Calculated properties

With r²SCAN, we obtain for orthorhombic Li₂TiN₂ [Ibca, orthorhombic] a calculated bandgap energy of 2.04 eV.